Computed values

Task: estimate the DFT (PBEsol) result for a neutral missing bismuth atom in BiCo (P6_3/mmc, no. 194) (cobalt-rich, 32 atoms/cell).
Answer: defect formation energy 3.33 eV

Measurements on Ti (P63/mmc) find a vacancy formation energy of 1.27 eV.
Task: estimate the DFT-LDA result for a neutral monovacancy in Ti (Fm-3m, no. 225) (27-atom cell, μ_i = μ_i(pure element)) (remark: doubtful: it includes the strain energy of another functional's geometry).
Answer: defect formation energy 2.14 eV